Computed values

## B4 Mn3 (No. 71), P = 16 GPa
PBEsol+DMFT results
maximum dynamically screened moment of a d shell in the paramagnetic state: 1.264 μ_B
instantaneous d-shell moment (maximum over sites): 2.217 μ_B
quasiparticle mass enhancement: 3.176

## Ga3 Nb2 (No. 63)
r2SCAN meta-GGA results
average volume per atom: 16.3 Å³ per atom

## Mn1 Ni1 O8 Se2 (No. 164)
HSE12s results
remark: not the ground state
average volume per atom: 12.7 Å³ per atom

## O6 Ru1 Ta1 Ti1 (No. 102)
DFT (PBEsol) results
ΔH$_f$: -2.41 eV/atom

## pyrochlore Pb2Ta2O7 (Fd-3m)
DFT (PBEsol) results
ΔH$_f$: -2.33 eV/atom

## Ga1 Hg1 Sb1 Se1 (No. 160)
SG4 results
average volume per atom: 28.6 Å³ per atom

## Al1 As1 B5 N5 (No. 187)
r2SCAN+rVV10 results
ΔH$_f$: 1.29 eV/atom

## Bi1 Cd2 Ga1 O6 (No. 146)
TPSSh results
average volume per atom: 12.3 Å³ per atom